Calculated properties

ScIn3N4 (space group Pm-3m, #221), ε_[111] = -1.2%, uniaxial by GGA-PBE => volume 13 Å³ per atom